tetragonal PbYbSrH2 (space group I4mm) was studied in r²SCAN (remark: the magnetic order is undecided), where its maximum local moment m_max equals 0.31 Bohr magnetons, its net magnetization equals 0.04 T, its absolute spin polarisation at the Fermi level equals 87 % and its energy advantage of parallel spin alignment over the best alternative arrangement equals 1.2 meV per magnetic atom.
Within r²SCAN, tetragonal AlNa2BS4 (space group I-4) is found to have a volume per atom of 19.5 Å3/atom.
Within r²SCAN, tetragonal Hg4Mg2YLu (space group P4/mmm) is found to have a net magnetization of 0.00 μB/atom.
cubic nickel diantimonide (space group Pa-3) was studied in r2SCAN, from the Fermi surface, where its mean plasma energy ħω_p equals 2.69 eV.
Within r²SCAN, Pt2SeS (space group P-4m2) is found to have an ε(0) of 14.9.
rhombohedral Bi2CaBr2 (space group R-3m) was studied in r2SCAN+rVV10, where its volume per atom equals 35.8 Å3/atom.
orthorhombic cesium strontium iodide (space group Cmcm) was studied in r2SCAN+rVV10, where its pressure derivative of the average refractive index (dn/dP) equals 43.82 10⁻³ per GPa, its maximum stress-optic coefficient equals 15.2 per TPa, its maximum M_2 (longitudinal acoustic mode) equals 60.98 10⁻¹⁵ s³/kg and its highest value of the Brillouin figure n⁷p²/(ρv) equals 420.8 10⁻⁹ m² s/kg.
Within r²SCAN, rhombohedral CaGe4Sb3Te2 (space group R-3m) is found to have a volume per atom of 26.2 Å3/atom.